Computed values

- Si, Tc_i center, charge 0, spin 1/2, about D2d symmetry, nucleus: Si with 4 Si at 2.35 to 2.39 Å and 1 Tc at 2.74 Å, 2.74 Å from the atom with the most spin, mean of 4 alike: HSE06 (remark: sensitive to the k-mesh; the isotropic part lacks core polarization) ²⁹Si isotropic hf coupling (A_xx + A_yy + A_zz)/3 14.6 MHz, b(²⁹Si) (A∥ = a + 2b) -0.80 MHz